Calculated properties

CH2CCH adsorption on Si-terminated MnP-type RhSi(011), axes ordered b < a < c by rev-vdW-DF2 -> shortest C-Si distance (adsorbate C, surface Si) 1.85 Å, shortest C-Rh distance (adsorbate C, surface Rh) 2.24 Å, C–H bond distance in the adsorbate 1.09 Å, longest C-C bond length in the adsorbate 1.50 Å
CHCHCCH* on tetragonal MoSi2(110) (Mo/Si termination) by rev-vdW-DF2 -> shortest C-Si distance (adsorbate C, surface Si) 1.89 Å, shortest C-Mo distance (adsorbate C, surface Mo) 2.22 Å, C–H bond distance in the adsorbate 1.10 Å, longest C-C bond length in the adsorbate 1.47 Å
SiClOC(CH3)(CHC(CH3)(O)) adsorbed on Co/Si-terminated CoSi2(110) by rev-vdW-DF2 -> shortest C-Si distance (adsorbate C, surface Si) 1.93 Å, shortest O-Si distance (adsorbate O, surface Si) 1.69 Å, shortest C-Co distance (adsorbate C, surface Co) 2.16 Å, shortest Si-Co distance (adsorbate Si, surface Co) 2.14 Å, shortest silicon-silicon bond from adsorbate to surface 2.70 Å, longest C-C bond length in the adsorbate 1.53 Å
CH adsorbed on Si-terminated C54-TiSi2(111) by rev-vdW-DF2 -> shortest C-Si distance (adsorbate C, surface Si) 1.88 Å, shortest C-Ti distance (adsorbate C, surface Ti) 2.22 Å, C–H bond distance in the adsorbate 1.10 Å
CHCHCH/NiSi(111) adsorption system (Ni/Si-terminated, precovered with 13.0 Si atoms nm⁻²), lateral cell area: 1.16 nm² by rev-vdW-DF2 -> shortest C-Si distance (adsorbate C, surface Si) 1.86 Å, C–H bond distance in the adsorbate 1.10 Å, longest C-C bond length in the adsorbate 1.48 Å
cyclo[C(CH)CCCHCH]/PtSi(011), Si-terminated (axes b < a < c) by rev-vdW-DF2 -> shortest C-Si distance (adsorbate C, surface Si) 1.87 Å, shortest C-Pt distance (adsorbate C, surface Pt) 2.11 Å, maximum C–H bond distance in the adsorbate 1.10 Å, longest C-C bond length in the adsorbate 1.48 Å
CH2CHCCH on the silicon-terminated IrSi(011) surface, Miller index referred to axes b < a < c by rev-vdW-DF2 -> shortest C-Si distance (adsorbate C, surface Si) 1.90 Å, shortest C-Ir distance (adsorbate C, surface Ir) 2.11 Å, C–H bond distance in the adsorbate 1.10 Å, longest C-C bond length in the adsorbate 1.51 Å
cyclo[CCCHCHCHCH] adsorbed on RuSi(110) (CsCl structure) with mixed Ru/Si termination by rev-vdW-DF2 -> shortest C-Si distance (adsorbate C, surface Si) 1.93 Å, shortest C-Ru distance (adsorbate C, surface Ru) 2.06 Å, longest C-C bond length in the adsorbate 1.42 Å
1,3-dimethylimidazol-2-ylidene adsorbed on Si(100)-(2×1), with one Cl on each dimer atom, coverage 0.85 per nm², intact by r2SCAN+rVV10 (remark: a bond of the surface opens) -> shortest adsorbate–surface C–Si distance 1.91 Å, maximum adsorption-induced C–N bond length change -0.017 Å, maximum adsorption-induced C–H bond length change -0.010 Å
CH3C(CH3)NH adsorbed on Si-terminated TaSi2(10-12) by rev-vdW-DF2 -> shortest C-Si distance (adsorbate C, surface Si) 1.96 Å, shortest N-Si distance (adsorbate N, surface Si) 1.89 Å, shortest N-Ta distance (adsorbate N, surface Ta) 2.28 Å, C–C bond distance in the adsorbate 1.53 Å, C–N bond distance in the adsorbate 1.50 Å
CH3NCH2 adsorbed on Si-terminated ZrSi2(021) (axes c < a < b) by rev-vdW-DF2 -> shortest C-Si distance (adsorbate C, surface Si) 1.95 Å, shortest N-Si distance (adsorbate N, surface Si) 1.90 Å, shortest N-Zr distance (adsorbate N, surface Zr) 2.42 Å, maximum C–H bond distance in the adsorbate 1.11 Å, maximum C–N bond distance in the adsorbate 1.49 Å
CCCC adsorbed on Si-terminated NiSi2(111) by rev-vdW-DF2 (remark: the surface itself rearranges) -> shortest C-Si distance (adsorbate C, surface Si) 1.83 Å, shortest C-Ni distance (adsorbate C, surface Ni) 2.03 Å, longest C-C bond length in the adsorbate 1.50 Å